Computed values

clean (0001) surface of ruthenium, reaction HfCp(NMe2)3 → Hf(C5H5)(NMe2)2* + NMe2* (HfCp(NMe2)3 = (cyclopentadienyl)tris(dimethylamido)hafnium) at a full inhibitor layer of trimethylamine (bound by NMe3 → C3H8N* + ½ H2; 3.2 per nm²), less one molecule per cell,, 1.57 nm² surface unit cell by optB88-vdW//r2SCAN+rVV10 (remark: not checked against measurements; the inhibitors move aside, over an unknown barrier) => reaction energy to the adsorbed products, relative to the separated reactants 1.20 eV
reaction Al(acac)(CH3)* → Al(acac)* + CH3* on Mo(110), acac: acetylacetonate by RPBE//rev-vdW-DF2 (remark: this method puts whole depositions too far uphill) => ΔE of reaction with adsorbates at infinite separation 0.42 eV